[r2SCAN meta-GGA] SnGe3 (space group No. 115), isolated Bi impurity: solution energy of Bi relative to its pure element = 0.89 eV, dissolution energy of bismuth at saturation = 0.89 eV, misfit volume of Bi = 24.3 Å³
[r2SCAN+rVV10] Cr3Si-type Ti3Pt (211) surface: surface energy σ = 2.44 J m-2
[r2SCAN meta-GGA] terbium dodecaboride (space group No. 225): V/N = 8.1 Å^3/atom
[r2SCAN meta-GGA] Sr6Pt (010) surface (space group No. 62): E_ads(H) from r2SCAN = -0.755 eV
[r2SCAN+rVV10] Sc5Bi4Se (space group No. 139): elongation of the equilibrium crystal shape = 1, flatness of the Wulff construction = 1, average surface energy γ_avg of the Wulff particle = 0.585 J m-2, formation energy at a particle size of 5 nm = -0.886 eV atom⁻¹, sphericity of the Wulff shape = 0.81
[r2SCAN+rVV10] cubic Ca2Sn (space group Fm-3m): bulk elastic modulus = 34 GPa
[r2SCAN+rVV10] Li7NbO6 (space group No. 146): volumetric mass density = 3.09 g/cm3, formation energy with respect to competing phases = 42 meV/atom, E_coh = 4.85 eV atom⁻¹
[G0W0 from r2SCAN (with r2SCAN's spin-orbit coupling added)] La2MgTe4 (space group No. 122): calculated lowest direct energy gap at the G0W0 level including spin–orbit interaction = 1.63 eV, calculated energy of the minimum direct gap above E_g in G₀W₀ with SO coupling = 0.00 eV